Computed values

wurtzite GaN, vacancy–arsenic defect pair (V_N–As_N), charge 0, spin 1/2, about Cs symmetry, nucleus: Ga with 4 N at 1.94 to 1.96 Å, 5.56 Å from the atom with the most spin, mean of 2 alike; r2SCAN on HSE06 geometries (remark: the isotropic part lacks core polarization; in a test radical the isotropic part was over 25% off the all-electron value); isotropic ⁶⁹Ga hyperfine coupling a 39.8 MHz; axial ⁶⁹Ga hyperfine coupling b (A∥ = a + 2b) 1.78 MHz